DFT results

Within r2SCAN meta-GGA, AlNi₈P₂ (Immm) is found to have a Ni 3d orbital occupancy per atom of 8.9, a nickel 3d band centre (filled states only, Fermi level at zero) of -2.24 eV, an Al 3p orbital occupancy per atom of 2.5, an aluminum 3p band centre (filled states only, Fermi level at zero) of -4.27 eV, a P 3p orbital occupancy per atom of 3.8 and a phosphorus 3p band centre (filled states only, Fermi level at zero) of -5.98 eV.
Within r2SCAN meta-GGA, GaCaSi (P6̄m2) is found to have a Ga 4s orbital occupancy per atom of 1.1, a gallium 4s band centre (filled states only, Fermi level at zero) of -8.04 eV, a Ga 4p orbital occupancy per atom of 2.7, a gallium 4p band centre (filled states only, Fermi level at zero) of -3.65 eV, a Si 3p orbital occupancy per atom of 3.3 and a silicon 3p band centre (filled states only, Fermi level at zero) of -3.46 eV.
Within r2SCAN+rVV10, Bi₂PbFr₂ (C2/m) is found to have a Pb 6s orbital occupancy per atom of 1.8, a lead 6s band centre (filled states only, Fermi level at zero) of -8.45 eV, a Pb 6p orbital occupancy per atom of 2.4, a lead 6p band centre (filled states only, Fermi level at zero) of -2.35 eV, a Bi 6s orbital occupancy per atom of 1.8 and a bismuth 6s band centre (filled states only, Fermi level at zero) of -10.62 eV.
rhombohedral scandium fluoride (R3̄c) was studied in r2SCAN meta-GGA, where its Sc 3d orbital occupancy per atom equals 1.0, its mean energy of the filled scandium 3d states measured from the valence band edge equals -1.97 eV, its F 2p orbital occupancy per atom equals 5.6 and its mean energy of the filled fluorine 2p states measured from the valence band edge equals -1.22 eV.
Within r2SCAN+rVV10, Ag(C₆H₆N₄)(PF₆) (P1̄) is found to have an Ag 4d orbital occupancy per atom of 9.8, a mean energy of the filled silver 4d states measured from the valence band edge of -2.24 eV, a C 2p orbital occupancy per atom of 2.8, a mean energy of the filled carbon 2p states measured from the valence band edge of -5.53 eV, a P 3p orbital occupancy per atom of 0.8 and a mean energy of the filled phosphorus 3p states measured from the valence band edge of -8.85 eV.
Sn₂Hf₆P (P6̄2m) was studied in r2SCAN meta-GGA, where its P 3p orbital occupancy per atom equals 3.6 and its phosphorus 3p band centre (filled states only, Fermi level at zero) equals -4.89 eV.
Within r2SCAN meta-GGA, Al₂Pt₄Nb₃ (C2/m) is found to have a Nb 4d orbital occupancy per atom of 4.3, a niobium 4d band centre (filled states only, Fermi level at zero) of -2.88 eV, a Pt 5d orbital occupancy per atom of 8.9, a platinum 5d band centre (filled states only, Fermi level at zero) of -4.24 eV, an Al 3p orbital occupancy per atom of 2.3 and an aluminum 3p band centre (filled states only, Fermi level at zero) of -4.06 eV.
AgScCr2O7 (C2) was studied in r2SCAN+U, where its O 2p orbital occupancy per atom equals 4.8 and its oxygen 2p band centre (filled states only, Fermi level at zero) equals -4.30 eV.